| crystal | system | functional | remark | shortest C-C bond distance [angstrom] | largest bond length d(C–C) [angstrom] | vertical distance above the highest heavy atom of the adsorbate-free surface [angstrom] |
|---|---|---|---|---|---|---|
| fluorinated monoclinic HfO2(-111), with 18.3 F per nm² | C atom (bonded to 4 C) of intact adsorbed dicobalt hexacarbonyl tert-butylacetylene, coverage 0.76 per nm² | r²SCAN+rVV10 | the surface is metastable, as it has a lower form; a bond of the surface opens | 1.50 | 1.54 | 4.4 |